Simulation summary

the gas-phase reaction Mo(N(CH3)2)4 + cyclo[OSiH2OSiH2] → Mo(OSiH2OSiH2N(CH3)2)(N(CH3)2)3, second reactant: a molecular model of a siloxane ring of two Si; surface modeled: silica
functional: ωB97X-D3(BJ)
d(Mo-N) for the reacting bond of reactant 1: 1.93 Å
Mayer's bond order for the reacting molybdenum-nitrogen bond in the first-listed reactant: 0.96
Hirshfeld charge q_Mo in reactant 1: 0.64 e
internuclear distance of the reacting Si–O bond in the second reactant: 1.68 Å
Mayer bond order of the reacting Si-O bond in the second reactant: 1.06
second reactant's Hirshfeld charge on the reaction-site silicon atom: 0.5 e

transition state of the gas-phase reaction Mo(N(CH3)2)4 + cyclo[NHSiH2NHSiH2] → Mo(cyclo[NSiH2NHSiH2])(N(CH3)2)3 + HN(CH3)2, singlet path; second reactant: a molecular model of a silazane ring of two Si; surface modeled: silicon nitride
functional: ωB97X-D3(BJ)
breaking molybdenum–nitrogen bond distance: 2.14 Å
breaking-bond Mo-N MBO: 0.62
breaking hydrogen–nitrogen bond distance: 1.23 Å
breaking-bond H-N MBO: 0.50
incipient Mo–N bond distance: 2.39 Å
Mayer bond order of the forming Mo-N bond: 0.37